SiCl2I2/RuSi(110) (CsCl-type, Ru/Si-terminated) was studied in detailed balance with unit sticking on rev-vdW-DF2 (remark: this method missed its lab check on binding energies; some starts fell apart, so it may be short-lived), where its common logarithm of the desorption rate coefficient k_des in s⁻¹ at 200 °C equals 6.3, its common logarithm of the desorption rate coefficient k_des in s⁻¹ at 300 °C equals 8.1 and its common logarithm of the desorption rate coefficient k_des in s⁻¹ at 400 °C equals 9.3.
the gas-phase proton-transfer reaction HfCl4 + HCOOH → Hf(HCOO)Cl3 + HCl was studied in ωB97M-V//ωB97X-D3(BJ) (remark: this method missed its lab check on transition metals' reaction enthalpies), where its enthalpy change from reactants to products at 298 K equals -6.9 kJ mol⁻¹, its ΔG_rxn (100 °C, 1 bar) equals -3.4 kJ mol⁻¹, its ΔG_rxn (200 °C, 1 bar) equals -2.4 kJ mol⁻¹, its ΔG_rxn (300 °C, 1 bar) equals -1.5 kJ mol⁻¹ and its ΔG_rxn (400 °C, 1 bar) equals -0.7 kJ mol⁻¹.
An O atom (bonded to 3 In and 1 Ga; 2.77 Å from the defect) at an O vacancy holding one H (charge +1; as H on metal; the missing O was bonded to 2 Ga and 1 Zn; nearest metals Ga at 1.9 Å, Zn at 2.4 Å, Ga at 2.9 Å, Ga at 3.0 Å and In at 3.5 Å) in amorphous-phase InGaZnO4 was studied in r2SCAN (remark: not checked against measurements; a learned potential made the glass; without the cell's charged background, about 0.2 eV higher per unit of positive charge; with the core hole its sign may differ), where its ΔEB(O 1s, initial state) with respect to the pristine-film O average equals -0.29 eV and its O 1s BE shift (initial state only, same atom, defective minus pristine) equals -0.14 eV.
the process H2O2 + SiH(SiH3)3 → H2O + Si(OH)(SiH3)3 in the aqueous phase (undissociated molecules at 1 mol/L in pure water, no explicit solvent) was studied in ωB97M-V/C-PCM//B3LYP-D4 (remark: checked against only a few measurements), where its Gibbs free energy of reaction at 25 °C equals -389.2 kJ mol⁻¹.
Within LAK on r²SCAN geometries, an In atom (bonded to 6 O; 3.81 Å from the defect) at an O vacancy (charge 0; the missing O was bonded to 2 In, 1 Ga and 1 Zn; nearest metals Ga at 1.3 Å, In at 2.0 Å, In at 2.4 Å, Zn at 2.5 Å and In at 3.5 Å) in amorphous In-Ga-Zn-O (In:Ga:Zn = 4:1:1) (remark: such values missed their lab check, which had only other elements; a learned potential made the glass) is found to have a ¹¹⁵In quadrupolar coupling constant C_Q of 248 MHz.
Within r²SCAN-D4//PBE0-D3(BJ), the gas-phase reaction HfCl3 → HfCl2 + Cl (remark: not checked against measurements) is found to have a molar enthalpy of reaction at 298 K of 524.2 kJ mol⁻¹.
Within r²SCAN+rVV10//rev-vdW-DF2, the reaction RuCp(CO)2* → Ru(CO)2* + (Cp)* on Ru(0001) (remark: the same calculation in rev-vdW-DF2 missed its lab check; a much lower path may exist; DFT didn't follow the whole path) is found to have an ETS − EIS, with the adsorbed reactant as initial state of 1.34 eV.
Within ωB97M-V//PBE0-D3(BJ), the gas-phase reaction [VMe4]2 → 2 VMe4 (remark: not checked against measurements; spin-contaminated; a ground state's spin is unsure; the dimer is a loose pair) is found to have a dissociation enthalpy at 298 K of 7.2 kJ mol⁻¹, a Gibbs energy change on reaction at 298 K and 1 bar of -40 kJ mol⁻¹, a Gibbs energy change on reaction at 500 K and 1 bar of -76 kJ mol⁻¹ and a Gibbs energy change on reaction at 700 K and 1 bar of -113 kJ mol⁻¹.